| Compound | System | Functional | Remark | Result |
|---|---|---|---|---|
| chlorine adatom on chlorine-precovered iridium (111) (7.8 × 10¹⁴ preadsorbed atoms/cm²) | 1.03 nm² cell | optB88-vdW//rev-vdW-DF2 | the same calculation in rev-vdW-DF2 missed its lab check on clean surfaces; the search may have missed a lower arrangement of the layer | ΔE<sub>ads</sub> (negative for stable adsorption) -2.32 eV; shift in adsorption energy vs. the clean surface (positive if weaker) 0.80 eV |
| AlMeCl2 adsorbed on α-cristobalite SiO2(101) with 2.4 OSiMe3 and 2.4 OH per nm² | coverage 0.61 per nm², intact | HSE06-D3//r2SCAN+rVV10 | not checked against measurements; distant slab atoms move, so it may depend on the cell's size; one of several forms of this termination; counts from the monomer, though the vapour can be largely dimers | binding energy to the surface (negative if bound) -1.46 eV |